Computed values

We ran ωB97M-V without VV10//ωB97X-D3(BJ) on gaseous AsHF2 (name: difluoroarsine) (remark: not checked against measurements) and found that its electronic contribution to the mean static polarizability is 4.63 Å^3.

We ran ωB97M-V without VV10//ωB97X-D3(BJ) on gaseous Hf(MeCp)2(OMe) (name: methoxobis(methylcyclopentadienyl)hafnium) (remark: not checked against measurements) and found that its electronic contribution to the mean static polarizability is 27.4 Å^3.

When gaseous ZnMe(OMe) (name: methoxo(methyl)zinc) is calculated with ωB97M-V without VV10//ωB97X-D3(BJ) (remark: not checked against measurements), the electronic contribution to the mean static polarizability is 8.21 Å^3.

When gaseous SeO2Cl2 (name: dichlorodioxoselenium) is calculated with ωB97M-V without VV10//ωB97X-D3(BJ) (remark: not checked against measurements), the electronic contribution to the mean static polarizability is 9.77 Å^3.

We ran ωB97M-V without VV10//ωB97X-D3(BJ) on gaseous SiF2(SMe) (name: difluoro(methanethiolato)silicon) (remark: not checked against measurements) and found that its electronic contribution to the mean static polarizability is 9.33 Å^3.

When gaseous Ti(NH2)(NMe2) (name: amido(dimethylamido)titanium) is calculated with ωB97M-V without VV10//ωB97X-D3(BJ) (remark: not checked against measurements; a structure keeps a stray imaginary mode), the electronic contribution to the mean static polarizability is 15.9 Å^3.

We ran ωB97M-V without VV10//ωB97X-D3(BJ) on gaseous HfCp2(NH2)2 (name: diamidobis(cyclopentadienyl)hafnium) (remark: not checked against measurements) and found that its electronic contribution to the mean static polarizability is 23.3 Å^3.

When gaseous MoH(CO) (name: carbonylhydridomolybdenum) is calculated with ωB97M-V without VV10//ωB97X-D3(BJ) (remark: not checked against measurements), the electronic contribution to the mean static polarizability is 11.0 Å^3.

We ran ωB97M-V without VV10//ωB97X-D3(BJ) on gaseous Hf(MeCp) (name: (methylcyclopentadienyl)hafnium) (remark: not checked against measurements) and found that its electronic contribution to the mean static polarizability is 22.9 Å^3.

We ran ωB97M-V without VV10//ωB97X-D3(BJ) on gaseous Al(NCO)3 (name: tris(isocyanato)aluminium) (remark: not checked against measurements) and found that its electronic contribution to the mean static polarizability is 12.6 Å^3.

We ran ωB97M-V without VV10//ωB97X-D3(BJ) on gaseous WO2 (name: tungsten dioxide) (remark: not checked against measurements; spin-contaminated) and found that its electronic contribution to the mean static polarizability is 8.46 Å^3.

When gaseous TeH(NMe2) (name: (dimethylamido)hydridotellurium) is calculated with ωB97M-V without VV10//ωB97X-D3(BJ) (remark: not checked against measurements), the electronic contribution to the mean static polarizability is 11.4 Å^3.

We ran ωB97M-V without VV10//ωB97X-D3(BJ) on gaseous Ga(OAc) (name: (acetato)gallium) (remark: not checked against measurements) and found that its electronic contribution to the mean static polarizability is 9.36 Å^3.

When gaseous AuCl(NH3) (name: amminechlorogold) is calculated with ωB97M-V without VV10//ωB97X-D3(BJ) (remark: not checked against measurements), the electronic contribution to the mean static polarizability is 8.75 Å^3.

We ran ωB97M-V without VV10//ωB97X-D3(BJ) on gaseous TeMe(CF3) (name: methyl(trifluoromethyl)tellurium) (remark: not checked against measurements) and found that its electronic contribution to the mean static polarizability is 10.3 Å^3.

When gaseous Ir(C5Me5)(C2H4)2 (name: bis(ethylene)(pentamethylcyclopentadienyl)iridium) is calculated with ωB97M-V without VV10//ωB97X-D3(BJ) (remark: not checked against measurements), the electronic contribution to the mean static polarizability is 29.1 Å^3.